Simulation summary

* Y$_{6}$Te$_{3}$Se$_{2}$ [C2/m, No. 12], point defect S$_{\mathrm{Se}}$, 1 in every 6 substituted: PET-OMat-S (machine-learned potential) substitutional energy -0.42 eV
* Hf2Nb2SeS3Te4 [P1]: LDA calculated band gap 0.00 eV
* Mo$_{2}$SeTe$_{3}$ [P2/m, No. 10], sheet, layer count 2: r2SCAN+rVV10 calculated band gap 1.13 eV
* stannite Ag$_{2}$CdGeSe$_{4}$: HSE06 calculated maximum bandgap in the neighbourhood of the Fermi energy 0.986 eV, calculated energy separation between the highest filled and lowest empty states 0.986 eV
* alpha-cadmium diphosphide, point defect Fe$_{\mathrm{Cd}}$, 12.5% Fe doping: TASK calculated maximum bandgap in the neighbourhood of the Fermi energy 1.043 eV, calculated energy separation between the highest filled and lowest empty states 1.043 eV; vs experiment: undoped CdP2 (phase not stated): band gap 2.02 eV
* Si$_{2}$CGe [Fmm2, No. 42], (110) face, 4.9 Å thin film: HSE06 calculated band gap 0.61 eV
* Ga$_{6}$Se$_{5}$S [Cm, No. 8], sheet, layer count 2: HISS (remark: doubtful) electron band mass 0.41 m_e
* Cs$_{2}$SrMgBi$_{2}$ intermetallic [P$\bar{4}$m2, No. 115], point defect V$_{\mathrm{Cs}}^{0}$, 24 atoms per supercell, pure elements as reference: MACE-MPA-0+D3(BJ) (machine-learned potential) formation energy E$_{f}$ 1.62 eV
* Hf2S3 [R-3], (11-20) surface, 9.1 Å film: HISS electronic DOS in a window of about ±0.2 eV centered on the Fermi energy 0.242 states/eV per atom
* Y4CS3 [I4/mmm], (100) surface, 13.4 Å film: HSE06 electronic DOS in a window of about ±0.2 eV centered on the Fermi energy 0.301 states/eV per atom
* MoSi2-type Au$_{2}$Al: MACE-MPA-0 (machine-learned potential) volume per atom 16.9 Å3/atom
* Mo$_{6}$PtGa intermetallic [Pm$\bar{3}$, No. 200]: r2SCAN electronic DOS in a window of about ±0.4 eV centered on the Fermi energy 0.656 states/eV per atom